With HSE06, we obtain for Bi2ZnSrRb2 in R-3m a theoretical direct band gap of 1.30 eV, a volumetric mass density of 4.95 g cm⁻³ and a formation energy ΔEcp relative to the most competing phases of 112 meV/atom. Experimentally, Tl2O (R-3m) has a density of 10.45 g/cm³. With HSE06+D3, we obtain for thallium(I) oxide (Tl2O) in P-3m1 a theoretical direct band gap of 1.04 eV, a volumetric mass density of 10.69 g cm⁻³ and a formation energy ΔEcp relative to the most competing phases of -44 meV/atom. In experiments on MoSe2 (P63/mmc), the smallest direct gap is 1.57 eV (300 K, A exciton transition energy, exciton binding not added). Calculations on 2H-molybdenum diselenide in P63/mmc with HSE06 yield a theoretical direct band gap of 1.78 eV. Calculations on GaBa2GeN in P21/m with r²SCAN+rVV10 yield a theoretical direct band gap of 0.48 eV.